DFT results

CsAgI2 in P4/nmm, no. 129 was studied in HSE06, where its total magnetic moment per atom equals 0.00 Bohr magnetons per atom.

CoSbS (cobalt sulfoantimonide) in R3m, no. 160 was studied in r²SCAN (remark: the magnetic order is undecided), where its total magnetic moment per atom equals 0.00 Bohr magnetons per atom.

Li2Ti3O6 in Cmc21 was studied in r2SCAN+U (remark: the magnetic order is undecided), where its total magnetic moment per atom equals 0.18 Bohr magnetons per atom.

LaMg2Zn4 in P4/nmm, no. 129 was studied in r²SCAN, where its total magnetic moment per atom equals 0.00 Bohr magnetons per atom.